DFT results

Task: estimate the r2SCAN result for IrNiSn4 (P4/mmm) (on the lattice of CoNiSn4).
Answer: room-temperature resistivity 10 μΩ·cm

Task: estimate the r2SCAN result for NbWC (#156).
Answer: room-temperature resistivity 12 μΩ·cm

Q: What does r2SCAN give for TiMoInC (#187)?
A: The room-temperature resistivity is 42 μΩ·cm.

Q: What does PBEsol give for VNb5N3 (#8)?
A: The room-temperature resistivity is 29 μΩ·cm.

Task: estimate the PBEsol result for TiRuC (Pmn21).
Answer: room-temperature resistivity 69 μΩ·cm

Task: estimate the r2SCAN result for NbTiC2 (#59).
Answer: room-temperature resistivity 21 μΩ·cm

Task: estimate the r2SCAN result for Ca2CdAl7 (#99).
Answer: room-temperature resistivity 22 μΩ·cm

Q: What does PBEsol give for LaTiCu2Ga (I-4m2) (on the lattice of LaTiIr2Ga)?
A: The room-temperature resistivity is 79 μΩ·cm.

Task: estimate the PBEsol result for Ti3MoCN (#44).
Answer: room-temperature resistivity 36 μΩ·cm

Task: estimate the PBEsol result for Ca2CuZn3 (R-3m).
Answer: room-temperature resistivity 15 μΩ·cm

Task: estimate the PBEsol result for WMoRhAl9 (P312).
Answer: room-temperature resistivity 46 μΩ·cm

Task: estimate the PBEsol result for SrZn2Ag3 (#191) (same cell size and shape as SrMg2Ag3).
Answer: room-temperature resistivity 13 μΩ·cm